First-principles data

| formula | space group | case | theory | result | observed |
|---|---|---|---|---|---|
| aluminum chloride AlCl₃ | C2/m | -2.25% biaxial strain in the (001) plane | PBE+D3(BJ) | lowest optical phonon at the zone centre (negative if imaginary) 119.2 cm⁻¹; mean electronic relative permittivity 3.173; long-wavelength refractive index (mean over directions) 1.781 | unstrained AlCl3 (C2/m): refractive index = 1.56 (at 589 nm) |
| CsCl-type ZrNi | - | - | DFT-PBEsol | density of states within about 0.2 eV of the Fermi level 1.126 states/eV per atom; mean Fermi velocity 4.428 10⁵ m/s | - |